DFT results

SrSbAsO6 (#149), +3% shear strain between [1-100] and [0001] by DFT-r2SCAN -> average nearest-neighbor distance 1.936 angstrom, shortest Sb–neighbor distance in the first coordination shell 1.986 angstrom, longest Sb–X distance (X = first-shell neighbor) 1.990 angstrom
Ag2CuSnTe4 (#40) by DFT (LDA) (remark: doubtful: it includes the strain energy of another functional's geometry) -> total energy with respect to the I-42m-ordered phase 0.036 meV/atom
La2RhCuB2N2 (#115) by DFT-PBEsol -> DOS within ~0.2 eV of EF 0.412 states/eV per atom, Voigt–Reuss–Hill shear modulus 70.75 GPa, E_Hill 185.7 GPa, C11 232.3 GPa, C12 143.8 GPa, C13 117.3 GPa
SrMnP (P4/nmm) by PBEsol+DMFT -> largest local d moment surviving at long times in the paramagnet 1.612 Bohr magnetons, instantaneous d-shell moment (maximum over sites) 2.419 Bohr magnetons, quasiparticle mass enhancement 1/Z 3.192
Cr2PdTe6 (P-31m), at 8 GPa by PBEsol+SOC -> theoretical bandgap 0.00 eV
Ca5TaSb3O15 (#156) by DFT-r2SCAN -> crystal density 5.369 g/cm^3, average nearest-neighbor distance 2.019 angstrom, unit cell dimension a 5.578 angstrom, c-axis lattice parameter 11.32 angstrom, average first-shell bond length around the Ca site 2.518 angstrom
V3Sb (#63) by DFT-PBEsol -> DOS within ~0.2 eV of EF 0.747 states/eV per atom, Voigt–Reuss–Hill shear modulus 50.24 GPa, E_Hill 136.4 GPa, Poisson's ratio (Voigt–Reuss–Hill average) 0.357, polycrystalline P-wave velocity 5.416 km/s, shear sound speed (polycrystalline) 2.554 km/s
MnTe2 (R-3m), -0.8% biaxial strain in the (0001) plane by rev-vdW-DF2 -> unit cell dimension a 3.736 angstrom, c-axis lattice parameter 37.39 angstrom, crystal density 6.837 g/cm^3, average nearest-neighbor distance 2.657 angstrom, shortest Mn–neighbor distance in the first coordination shell 2.653 angstrom, longest Mn–X distance (X = first-shell neighbor) 2.665 angstrom [observed: unstrained MnTe2 (Pa-3): density = 6.15 g/cm³ (from lattice constant)]